## AlScY6N8 (R-3m), neutral interstitial N, supercell size: 48 atoms, reference: pure elements
r2SCAN meta-GGA results
defect formation enthalpy ΔHf: 1.2 eV

## beta-Mn-type Al2Mo3C
HSE06 hybrid DFT results
remark: doubtful: it includes the strain energy of another functional's geometry
formation energy from the elements: -0.2 eV atom⁻¹

## V2Ta Laves phase (Fd-3m)
HSE06 hybrid DFT results
electronic density of states near the Fermi level (within about 0.4 eV): 0.949 states/eV per atom

## PtZrSe4 (C2/m), neutral interstitial Li atom, supercell size: 36 atoms, reference: pure elements
vdW-DF-cx results
remark: doubtful: it includes the strain energy of another functional's geometry
defect formation enthalpy ΔHf: -1.5 eV

## Cu2ZnGeTe4 (I-42m), Hf substituting for Zn, 1 in 4
HSE06 hybrid DFT results
substitution energy E_sub: 0.6 eV

## CuCo2Hf3 (P4/mmm), Fe on the Cu site, 1 out of 4
r2SCAN+rVV10 results
electronic density of states near the Fermi level (within about 0.4 eV): 0.556 states/eV per atom
degree of spin polarisation around EF: 25.11 %
total magnetic moment per cell: 6.875 Bohr magnetons
maximum site-projected spin moment: 1.528 Bohr magnetons

## Zn4CdS2Te3 (Cm)
HISS results
remark: doubtful
harmonic mean of the directional hole effective masses: 0.295 m_0

## Al5P3As2 (0 1 0) surface (Cm), 7.8 Å thick layer
r2SCAN+D3(BJ) results
remark: doubtful: it includes the strain energy of another functional's geometry
E_surf: 1.1 J m⁻²

## Pd4Cu4Fe (I4/mmm)
PBEsol+DMFT results
largest persistent d-electron local moment in the paramagnet: 2.841 Bohr magnetons
maximum short-time (τ = 0) d-shell moment: 2.951 Bohr magnetons

## Cr3C2 (R-3c), vanadium on the Cr site, 1 out of 24
r2SCAN meta-GGA results
a: 4.875 Å
unit-cell edge length c: 13.60 Å
mean dopant-site bond length (CN = 4): 2.024 Å
ΔV/V (per-atom volumes): 0.405 %

## Bi2In5Te (Fmm2), neutral Bi vacancy, 32-site supercell
DFT (PBEsol) results
electronic density of states near the Fermi level (within about 0.4 eV): 0.437 states/eV per atom

## NbTi2SiC4 (P3m1), (11-20) surface, 6.5 Å film
r2SCAN meta-GGA results
mean distance to the closest neighbouring atom: 1.925 Å
slab thickness between the outermost nuclei: 4.931 Å
shortest nearest-neighbor distance: 1.790 Å

## NiSi2, thin film exposing the (311) face, t ≈ 15 Å, outermost Si atoms replaced with Ge
BEEF-vdW results
vacuum work function: 4.9 eV

## NaF3 (R-3m)
vdW-DF2 results
formation energy from the elements: -1.7 eV atom⁻¹

## IrFe7 (I4/mmm), neutral Fe vacancy (site 1 of 3), 32-atom simulation cell, Fe-rich chemical potentials
DFT (PBEsol) results
defect formation enthalpy ΔHf: 2.1 eV

## Ti2Hf3C5 (Immm), neutral Hf vacancy (site 2 of 2), supercell size: 30 atoms, reference: pure elements
PET-OMAD-S (machine-learned potential) results
defect formation enthalpy ΔHf: 9.7 eV